| compound | symmetry | case | theory | remark | result |
|---|---|---|---|---|---|
| Cl on an outer S site in free-standing monolayer TiS3 | - | - | DFT-HSE06 | such sites, shapes and spins missed their lab check | overall spin moment when the charge is -1 0.0 Bohr magnetons; shortest Cl–Ti bond length, charge state -1 2.50 Å; atomic charge of Cl by Bader partitioning, total charge -1 -0.59 e |
| uncharged 180° domain wall in an SnS-type monolayer of Sn2SeTe (Sn and Se above, Sn and Te below) | - | relaxation started from a wall between two rows, 10 cells per pair of walls | DFT-PBEsol | not checked against measurements; the wall may be at a saddle, and functionals differ widely | domain wall energy (negative if stripe domains are favored) 9.65 meV/Å; maximum-slope wall width between rows 11.4 Å; ratio of the peak polar displacement between domain walls to that of the monodomain layer 0.92 |
| AlN | - | boron incorporated on the aluminum sublattice next to the nitrogen self-interstitial, charge +1, spin 1, about Cs symmetry, nucleus: B with 4 N at 1.61 to 1.63 Å, part of the defect, 1.62 Å from the atom with the most spin | DFT-HSE06 | the ground state is unsure; in a test radical the isotropic part was over 25% off the all-electron value | a_iso(¹¹B) 12.6 MHz; axial part b of the boron-11 hyperfine tensor (where A∥ = a + 2b) 4.98 MHz |
| gaseous AlC6H16N in the saturated vapor over solid Al2(NiPr2)2H4 | - | 2 formula units per primitive cell of the C2/c molecular crystal | PBE0-D4//rev-vdW-DF2 | the same calculation in rev-vdW-DF2 missed its lab check on differences between like compounds; melting and decomposition are ignored; this method overstates metal-organics' vapor pressures, on average over tenfold | equilibrium mole fraction at the temperature corresponding to a vapor pressure of 1 mmHg 5.1e-07 |
| V_O near the interfaces of a ZrO2/SiO2 bilayer on Si(001) | - | interface 3, second contact of SiO2 with ZrO2, 0.4 Å into a-SiO2, Si/Zr coordination 1/2 | DFT-r2SCAN | one site in one model; one charge is only metastable; not converged with the cell's size; the same calculation in HSE06 missed its lab check | (+1/0) charge transition level above the Si VBM -1.19 eV |
| Si–N bond-breaking reaction between H3PO4 and Si(NH2)3-NH2 (silicon nitride in the cluster approximation) under aqueous conditions | - | no explicit water beyond the model, etchant concentration 1 mol·L⁻¹, associative mechanism | ωB97M-V/SMD//B3LYP-D4 | this method missed its lab check | ΔG of the reactant complex vs. separated reactants (25 °C) -30.8 kJ/mol; activation free energy ΔG‡ from the isolated reactants to TS1 at 25 °C (H transfer with formation of the Si-O bond) -13.8 kJ/mol; free energy ΔG of the reaction intermediate referenced to infinitely separated reactants (adduct, 25 °C) -95.4 kJ/mol; Gibbs free energy change ΔG on going from the separated reactants to the second TS (Si–N scission) at 25 °C -62.2 kJ/mol; ΔG of the product complex vs. separated reactants (25 °C) -107.9 kJ/mol |
| monoclinic HfO2 | P21/c | C on O's site next to Nb on Hf's site, in its lowest form at each charge | DFT-r2SCAN | not checked against measurements | lowest eigenvalue of the elastic dipole tensor in charge state -1, with the Fermi level at the VBM (positive for lattice expansion) 0.0 eV; second-largest principal value of the elastic dipole tensor Pij at q = -1 with the Fermi level at the valence band edge (positive sign for expansion) 2.5 eV; largest principal value of the elastic dipole tensor in charge state -1 with the Fermi level at the VBM (positive for lattice expansion) 6.2 eV |
| reaction chd* → cyclo[CH2CHCHCHCHCH]* + H* on Ru(0001) precovered with 2.9 tmm per nm² | - | 1.02 nm² cell, chd: 1,3-cyclohexadiene, tmm: trimethylenemethane | rev-vdW-DF2 | this method missed its lab check on clean surfaces' barriers; it binds differently on the clean surface | coverage-induced shift of the transition-state energy from its clean-surface value, both relative to the gas phase 2.88 eV |
| step Co(MeNC(Me)NMe)* + O* → Co* + CH3NC(CH3)(O)NCH3* on the (0001) facet of Co | - | Me-amd: N,N'-dimethylacetamidinate | harmonic transition-state theory on r2SCAN+rVV10//rev-vdW-DF2 | the same calculation in rev-vdW-DF2 missed its lab check on barriers | log₁₀(k1/s⁻¹), forward step, per site with θ = 1 for each adsorbed reactant, T = 200 °C -2.8; log₁₀(k1/s⁻¹), forward step, per site with θ = 1 for each adsorbed reactant, T = 300 °C -0.1; log₁₀(k1/s⁻¹), forward step, per site with θ = 1 for each adsorbed reactant, T = 400 °C 1.8; log10 of the reverse rate coefficient in s⁻¹ per surface site at 300 °C, for unit coverages of the reacting species 12.8 |
| near-interfacial oxygen vacancy in the SiO2/Si(111) system | - | d = 2.2 Å from interface 2 into a-SiO2, local coordination 2 × Si | TASK | one site in one model; the carrier is trapped on other atoms nearby; its rebonding leaves an atom further out short of a bond; the same calculation in HSE06 missed its lab check | defect effective U parameter centered on charge state +1 -1.03 eV |
| amorphous Ga-Zn oxide (Ga:Zn = 2:1) | - | Zn atom (bonded to 4 O; 2.80 Å from the defect) at an O vacancy (charge +2; the missing O was bonded to 2 Ga and 2 Zn; nearest metals Ga at 2.2 Å, Zn at 2.4 Å, Ga at 2.4 Å, Zn at 2.7 Å and Zn at 2.8 Å) | HSE06 on r2SCAN geometries | such values missed their lab check; a learned potential made the glass | QCC C_Q for Zn-67 19.8 MHz |
| Au(111) with a terrace F coverage of 3.4 nm⁻² | - | etch step *AuF + *F → AuF2(g) (the Au is an adatom, and takes F from the terrace), simulation cell with a 1.16 nm² cross-section parallel to the surface | r2SCAN+rVV10 | not checked against measurements | reaction energy with the adsorbed products as the final state -0.65 eV |